Calculated properties

Formula & System & Method & Result \\
\hline
isolated Br⁰–Os⁰ atom pair & lowest state found, a positive value means Os is the positive end of the dipole & scalar-relativistic r2SCAN & dipole moment (1.4 Å apart) -0.38 D; dipole moment (1.5 Å apart) 0.29 D; dipole moment (1.6 Å apart) 0.35 D; dipole moment (1.8 Å apart) 0.54 D; dipole moment (2 Å apart) 0.95 D; dipole moment (2.2 Å apart) 1.57 D \\
gaseous [Mg(SiH3)2]2 & - & PBE0-D3(BJ) & dipole moment 0.04 D; HOMO energy -6.51 eV; calculated HOMO-LUMO gap 4.55 eV; zero-point energy 256.1 kJ/mol; standard entropy at 298 K 519 J/(mol K); harmonic wavenumber of the strongest infrared band 837 cm-1 \\
gaseous Si(CH2tBu)(NMe2)3 & - & PBE0-D3(BJ) & dipole moment 0.42 D; HOMO energy -5.71 eV; calculated HOMO-LUMO gap 5.43 eV; zero-point energy 1049.9 kJ/mol; standard entropy at 298 K 611 J/(mol K); harmonic wavenumber of the strongest infrared band 1018 cm-1 \\
gaseous Hf(MeCp)2Me(OMe) & - & PBE0-D3(BJ) & dipole moment 2.04 D; HOMO energy -6.29 eV; calculated HOMO-LUMO gap 6.01 eV; zero-point energy 790.4 kJ/mol; standard entropy at 298 K 582 J/(mol K); harmonic wavenumber of the strongest infrared band 1224 cm-1 \\
gaseous SeMe(NEt2) & - & PBE0-D3(BJ) & dipole moment 1.70 D; HOMO energy -6.13 eV; calculated HOMO-LUMO gap 5.81 eV; zero-point energy 462.2 kJ/mol; standard entropy at 298 K 413 J/(mol K); harmonic wavenumber of the strongest infrared band 2959 cm-1 \\
gaseous SeMe(NHMe) & name: methyl(methylamido)selenium & ωB97M-V without VV10//ωB97X-D3(BJ) & dipole moment 2.06 D \\
gaseous TaF5(NMe3) & name: pentafluoro(trimethylamine)tantalum & ωB97M-V without VV10//ωB97X-D3(BJ) & dipole moment 5.54 D \\
gaseous GaH2(OiPr) & - & PBE0-D3(BJ) & dipole moment 1.06 D; HOMO energy -7.82 eV; calculated HOMO-LUMO gap 6.59 eV; zero-point energy 292.8 kJ/mol; standard entropy at 298 K 358 J/(mol K); harmonic wavenumber of the strongest infrared band 2040 cm-1 \\
gaseous Rh(allyl)(chd) & chd: 1,3-cyclohexadiene & PBE0-D3(BJ) & dipole moment 0.71 D; HOMO energy -5.72 eV; calculated HOMO-LUMO gap 4.62 eV; zero-point energy 512.0 kJ/mol; standard entropy at 298 K 409 J/(mol K); harmonic wavenumber of the strongest infrared band 3026 cm-1 \\
gaseous SbH2Ph & name: dihydrido(phenyl)antimony & ωB97M-V without VV10//ωB97X-D3(BJ) & dipole moment 0.77 D \\
gaseous Hf(OSi(NH2)3)(MeCp)(CH3)2 & - & ωB97X-D3(BJ) & dipole moment 1.95 D \\
gaseous Ti(NMe2)3(hmds) & hmds: bis(trimethylsilyl)amido & PBE0-D3(BJ) & dipole moment 1.41 D; HOMO energy -5.87 eV; calculated HOMO-LUMO gap 5.14 eV; zero-point energy 1246.1 kJ/mol; standard entropy at 298 K 810 J/(mol K); harmonic wavenumber of the strongest infrared band 880 cm-1 \\
isolated Mn⁰–Sn⁰ atom pair & lowest state found, a positive value means Sn is the positive end of the dipole & scalar-relativistic r2SCAN & dipole moment (1.3 Å apart) -1.16 D; dipole moment (1.4 Å apart) 0.11 D; dipole moment (1.5 Å apart) -0.34 D; dipole moment (1.6 Å apart) -0.62 D; dipole moment (1.8 Å apart) -1.31 D; dipole moment (2 Å apart) -1.97 D \\
gaseous NbCl5(CO) & name: carbonylpentachloroniobium & ωB97M-V without VV10//ωB97X-D3(BJ) & dipole moment 1.10 D \\
gaseous Mo(CO)5(py) & py: pyridine & PBE0-D3(BJ) & dipole moment 7.64 D; HOMO energy -6.15 eV; calculated HOMO-LUMO gap 4.10 eV; zero-point energy 348.7 kJ/mol; standard entropy at 298 K 555 J/(mol K); harmonic wavenumber of the strongest infrared band 2053 cm-1 \\
isolated Br⁰–Ru⁰ atom pair & lowest state found, a positive value means Ru is the positive end of the dipole & scalar-relativistic r2SCAN & dipole moment (1.3 Å apart) -0.22 D; dipole moment (1.4 Å apart) 0.08 D; dipole moment (1.5 Å apart) 0.90 D; dipole moment (1.6 Å apart) 1.10 D; dipole moment (1.8 Å apart) 1.62 D; dipole moment (2 Å apart) 2.40 D \\
gaseous BH2(nPr) & - & PBE0-D3(BJ) & dipole moment 0.76 D; HOMO energy -8.64 eV; calculated HOMO-LUMO gap 7.43 eV; zero-point energy 297.3 kJ/mol; standard entropy at 298 K 314 J/(mol K); harmonic wavenumber of the strongest infrared band 2635 cm-1 \\
gaseous Ru(C5F5)(C5H5) (C5F5 has SMILES Fc1c(F)c(F)[c-](F)c1F) & from the crystal with space group P21/m, 2 formula units per primitive cell, hypothetical packing copied from the Fe analogue & rev-vdW-DF2 & dipole moment 2.52 D; lowest harmonic wavenumber 19 cm-1; mean Ru-C bond length 2.176 Å \\
isolated Sn⁰–Hf⁰ atom pair & lowest state found, a positive value means Hf is the positive end of the dipole & scalar-relativistic r2SCAN & dipole moment (0.4 Å apart) 2.45 D; dipole moment (0.45 Å apart) 1.72 D; dipole moment (0.5 Å apart) 3.76 D; dipole moment (0.6 Å apart) 5.55 D; dipole moment (0.7 Å apart) 4.13 D; dipole moment (0.8 Å apart) 4.73 D \\
gaseous Nb(NH2)5 & - & PBE0-D3(BJ) & dipole moment 0.23 D; HOMO energy -6.51 eV; calculated HOMO-LUMO gap 5.56 eV; zero-point energy 334.2 kJ/mol; standard entropy at 298 K 414 J/(mol K); harmonic wavenumber of the strongest infrared band 667 cm-1 \\
isolated He⁰–Rh⁰ atom pair & lowest state found, a positive value means Rh is the positive end of the dipole & scalar-relativistic r2SCAN & dipole moment (2.2 Å apart) -1.21 D; dipole moment (2.4 Å apart) -0.91 D; dipole moment (2.6 Å apart) -0.66 D; dipole moment (2.8 Å apart) -0.47 D \\
gaseous TeS & name: tellurium monosulfide & ωB97M-V without VV10//ωB97X-D3(BJ) & dipole moment 1.71 D \\
gaseous PtCl4 & name: platinum tetrachloride & ωB97M-V without VV10//ωB97X-D3(BJ) & dipole moment 0.00 D \\
gaseous OsMe2 & name: dimethylosmium & ωB97M-V without VV10//ωB97X-D3(BJ) & dipole moment 0.11 D \\